Computed values

crystal	symmetry	system	functional	remark	result	measured
ordered SrSn0.5Ge0.5F4	P4mm, No. 99	constrained to the Ba2SnGeF8 lattice	rVV10	-	orientationally averaged effective hole mass (harmonic average) 3.880 m_0	-
TaZr2MoB8	Pmmm	-	PET-OMat-S (machine-learned potential)	-	mean atomic volume 10 Å3/atom	-
GaB2N2P	Imm2, No. 44	-	PBE	doubtful: it includes the strain energy of another functional's geometry	formation enthalpy -0.7 eV/atom	-
trigonal tellurium	P3121, No. 152	-	HSE06	-	calculated bandgap energy 0.6 eV	band gap 0.33 eV (0 K)
Ca3Hg2	P4/mbm, No. 127	-	PET-OMAD-S (machine-learned potential)	-	formation enthalpy -0.5 eV/atom	formation enthalpy -239 kJ/mol (298 K, Knudsen effusion mass spectrometry)
CdI2-type nickel ditelluride	-	-3% axial strain in the [0001] direction	PBE	-	density of states within about 0.2 eV of the Fermi energy 0.511 states/eV per atom; average electron speed at the Fermi level 6.018 10⁵ m/s	-
ordered In0.5Al0.5P	P-4m2, No. 115	-0.5% axial strain in the [110] direction	LDA	-	calculated minimum direct band gap 1.384 eV	In0.5Al0.5P (alloy, F-43m): smallest direct gap 2.61 eV (film, 6e+17 carriers per cm³, p-type cladding layer in laser structure, photoreflectance)
Sn2Sb2Se5	Cm, No. 8	-2% axial strain in the [100] direction	PBE	-	mean atomic volume 29 Å3/atom	-
ordered AlP0.75Sb0.25	Amm2, No. 38	-	HSE06	-	calculated minimum direct band gap 1.201 eV	-
ordered In0.25Ga0.5Al0.25As	P-4m2, No. 115	-2.4% axial strain in the [100] direction	PBEsol	without LO-TO splitting	top zone-centre optical mode 372 cm^-1	-
ordered In0.5Ga0.5Se	P4/mmm, No. 123	-	PET-OMAD-S (machine-learned potential)	-	softest optical mode frequency at q = 0 (negative if unstable) 42.88 cm^-1	-
HfSiGe2	R3m, No. 160	-	PBEsol	-	average electron speed at the Fermi level 2.160 10⁵ m/s	-
YSc4Al2N7	I4mm, No. 107	-	SevenNet-l3i5 (machine-learned potential)	-	softest optical mode frequency at q = 0 (negative if unstable) -236.8 cm^-1	-
GeSi3C3Sn	P3m1, No. 156	pressure: 4 GPa	LDA	-	mean atomic volume 13 Å3/atom	-
Cd6SeSTe4	P3, No. 143	-2.4% axial strain in the [1-100] direction	r2SCAN	-	calculated bandgap energy 0.8 eV	-
TiSi2C3	P3m1	-	PET-OMAD-S (machine-learned potential)	doubtful: it includes the strain energy of another functional's geometry	formation enthalpy 0.3 eV/atom	-
Ir2PtNiSi4	Pm, No. 6	-	PBEsol	-	density of states within about 0.2 eV of the Fermi energy 0.195 states/eV per atom	-
BaSrZrSnO6	F-43m	-	SevenNet-0 (machine-learned potential)	-	formation enthalpy -2.8 eV/atom	-
wurtzite magnesium telluride	-	+3% axial strain in the [1-100] direction	r²SCAN+rVV10	-	orientationally averaged effective hole mass (harmonic average) 0.498 m_0; energy relative to the unstrained structure 3.431 meV/atom; uniaxial tensile stress (negative in compression) 1.127 GPa	-
NbMoV2O8	Pmmm	-	PBE	-	net magnetic moment μ 0.3 μB per atom	-
ordered In0.125Ga0.875Se	P3m1, No. 156	-	r²SCAN+D3(BJ)	-	lattice constant a 3.785 Å; unit-cell edge length c 32.36 Å; ρ 5.107 g/cm³; mean nearest-neighbour (NN) spacing 2.469 Å; minimum distance from In to its nearest neighbors 2.593 Å; maximum first-shell bond length around indium 2.607 Å	-
Hf2NbO6	P-3m1, No. 164	-1.2% axial strain in the [0001] direction	PBE	doubtful: the average over energy may be far from the value at the Fermi level itself, and can even change the other way	density of states within about 0.2 eV of the Fermi energy 0.714 states/eV per atom	-
RbAuC2N2	R-3	+1.6% biaxial strain in the (0001) plane, other dimensions held	PBEsol+D3(BJ)	-	calculated minimum direct band gap 3.406 eV	-
ordered PbZr0.5Ti0.5O3	I4/m, No. 87	-	r²SCANh	-	calculated bandgap energy 3.2 eV	-